At the r²SCAN level, BaLuGe4N7 (space group #186) shows an electron effective mass of 0.27 mₑ.

According to r2SCAN+U, La2NiCoO6 (lanthanum nickel cobalt oxide) (space group #14) has an electron effective mass of 1.00 mₑ.

At the r²SCAN level, Zn2GeF6 (space group P-31m) shows an electron effective mass of 0.67 mₑ.

According to r2SCAN+rVV10, Ca4CdSe5 (calcium cadmium selenide) (space group #166) has an electron effective mass of 0.51 mₑ.

According to r²SCAN, Ca8N4Se (space group #216) has an electron effective mass of 1.70 mₑ.

At the r2SCAN+rVV10 level, Cs4HTeI (space group #107) shows an electron effective mass of 0.43 mₑ.

According to r²SCAN, CoAsTe (space group #198) has an electron effective mass of 1.80 mₑ.

According to r2SCAN+rVV10, Ba2AgO2Cl (space group R-3m) has an electron effective mass of 1.20 mₑ.